crystal, symmetry, functional, Drude plasma frequency [eV], √⟨v_F²⟩ [×10⁵ m/s], ρλ [×10⁻¹⁶ Ω m²], smallest intraband plasma frequency [eV], ħω_p (max) [eV], best-axis ρλ [×10⁻¹⁶ Ω m²]
Zr2Rh2Zn, "Immm, No. 71", r2SCAN, 4.18, 3.70, 12.1, 3.45, 4.95, 9.42
La2Ru, P42/mnm, r2SCAN, 2.07, 3.74, 45.4, 1.99, 2.10, 42.2